According to DFT-LDA, ε-TiH$_{2}$ has an average DOS within approximately ±0.4 eV of the Fermi level of 0.379 states/eV per atom.
At the RPBE level, B1 HfC shows an average DOS within approximately ±0.4 eV of the Fermi level of 0.149 states/eV per atom, an unscreened plasma energy averaged over polarisation directions of 3.538 eV and a ρ × λ (directional average) of 27.57 10⁻¹⁶ Ω m².
According to GGA-PBE, HfNb$_{3}$B$_{8}$ [No. 191] has an average DOS within approximately ±0.4 eV of the Fermi level of 0.303 states/eV per atom.
According to DFT-LDA, TlH3 [Pm-3m] has an average DOS within approximately ±0.4 eV of the Fermi level of 0.136 states/eV per atom.
According to GGA-PBEsol, purple plague (AuAl$_{2}$) [No. 225] has an average DOS within approximately ±0.4 eV of the Fermi level of 0.298 states/eV per atom, an unscreened plasma energy averaged over polarisation directions of 7.606 eV and a ρ × λ (directional average) of 10.15 10⁻¹⁶ Ω m².
According to GGA-PBEsol, B2 RuTi has an average DOS within approximately ±0.4 eV of the Fermi level of 0.285 states/eV per atom.
According to DFT-LDA, W has an average DOS within approximately ±0.4 eV of the Fermi level of 0.502 states/eV per atom.
At the TPSS level, AgIr$_{3}$ [No. 221] shows an average DOS within approximately ±0.4 eV of the Fermi level of 1.428 states/eV per atom and a mixing energy relative to Ir and Ag in the Fm$\bar{3}$m structure of 462.8 meV atom⁻¹.
At the GGA-PBEsol level, AgPb [No. 123] shows an average DOS within approximately ±0.4 eV of the Fermi level of 0.366 states/eV per atom, a G$_{H}$ of 7.50 GPa, a polycrystalline Young's modulus (Hill) of 21.70 GPa, an ω$_{max}$(Γ) of the simulation cell of 102.2 cm-1, a VRH Poisson's ratio of 0.446 and an isotropic aggregate V$_{P}$ of 2.591 km/s.
According to RPBE, MgPbSe$_{2}$ [No. 123] has an average DOS within approximately ±0.4 eV of the Fermi level of 0.040 states/eV per atom.
At the GGA-PBEsol level, RuOsSi$_{2}$ [No. 123] shows an average DOS within approximately ±0.4 eV of the Fermi level of 0.151 states/eV per atom, a G$_{H}$ of 128.9 GPa, a polycrystalline Young's modulus (Hill) of 337.8 GPa, an ω$_{max}$(Γ) of the simulation cell of 333.3 cm-1, an alloy formation enthalpy from the Pm$\bar{3}$m parent compounds OsSi and RuSi of 2.932 meV atom⁻¹ and a VRH Poisson's ratio of 0.310.
According to GGA-PBEsol, NbMo$_{2}$B$_{6}$ [No. 166] has an average DOS within approximately ±0.4 eV of the Fermi level of 0.378 states/eV per atom, a G$_{H}$ of 168.5 GPa, a polycrystalline Young's modulus (Hill) of 427.6 GPa, an ω$_{max}$(Γ) of the simulation cell of 885.0 cm-1, an alloy formation enthalpy from the P6/mmm parent compounds NbB$_{2}$ and MoB$_{2}$ of -10.18 meV atom⁻¹ and a VRH Poisson's ratio of 0.269.